Simulation summary

When Sc4C2TeSe (space group P-6m2, no. 187) is calculated with DFT-r2SCAN, the Sc 3d partial density of states at the Fermi level per eV per Sc atom is 0.28, the C 2p partial density of states at the Fermi level per eV per C atom is 0.028, the Te 5s partial density of states at the Fermi level per eV per Te atom is 0.002, the Te 5p partial density of states at the Fermi level per eV per Te atom is 0.26 and the Se 4p partial density of states at the Fermi level per eV per Se atom is 0.023.
We ran DFT-r2SCAN on Ba3Cu2Ge4 (space group C2/m, no. 12) and found that its Ba 5d partial density of states at the Fermi level per eV per Ba atom is 0.69, its Cu 3d partial density of states at the Fermi level per eV per Cu atom is 0.20, its Ge 4s partial density of states at the Fermi level per eV per Ge atom is 0.020 and its Ge 4p partial density of states at the Fermi level per eV per Ge atom is 0.72.
We ran DFT-r2SCAN on Hf5Rh6Pd (space group Immm, no. 71) and found that its Hf 5d partial density of states at the Fermi level per eV per Hf atom is 0.45, its Rh 4d partial density of states at the Fermi level per eV per Rh atom is 0.31 and its Pd 4d partial density of states at the Fermi level per eV per Pd atom is 0.23.
We ran DFT-r2SCAN on MgCu6In (space group Amm2, no. 38) and found that its Cu 3d partial density of states at the Fermi level per eV per Cu atom is 0.086, its In 5s partial density of states at the Fermi level per eV per In atom is 0.097 and its In 5p partial density of states at the Fermi level per eV per In atom is 0.39.
We ran DFT-r2SCAN on ScNi2Si2 (space group P4/nmm, no. 129) and found that its Sc 3d partial density of states at the Fermi level per eV per Sc atom is 0.68, its Ni 3d partial density of states at the Fermi level per eV per Ni atom is 0.52 and its Si 3p partial density of states at the Fermi level per eV per Si atom is 0.29.
We ran DFT-r2SCAN on Y2In5Sn (space group Pbam, no. 55) and found that its Y 4d partial density of states at the Fermi level per eV per Y atom is 0.41, its In 5s partial density of states at the Fermi level per eV per In atom is 0.077, its In 5p partial density of states at the Fermi level per eV per In atom is 0.22, its Sn 5s partial density of states at the Fermi level per eV per Sn atom is 0.079 and its Sn 5p partial density of states at the Fermi level per eV per Sn atom is 0.24.
When Ti6NbBi (space group Amm2, no. 38) is calculated with DFT-r2SCAN, the Ti 3d partial density of states at the Fermi level per eV per Ti atom is 0.97, the Nb 4d partial density of states at the Fermi level per eV per Nb atom is 0.78, the Bi 6s partial density of states at the Fermi level per eV per Bi atom is 0.016 and the Bi 6p partial density of states at the Fermi level per eV per Bi atom is 0.11.
We ran r2SCAN+rVV10 on La3AsN (space group C2/m, no. 12) and found that its La 5d partial density of states at the Fermi level per eV per La atom is 0.58, its La 4f partial density of states at the Fermi level per eV per La atom is 0.057, its As 4s partial density of states at the Fermi level per eV per As atom is 0.006, its As 4p partial density of states at the Fermi level per eV per As atom is 0.068 and its N 2p partial density of states at the Fermi level per eV per N atom is 0.045.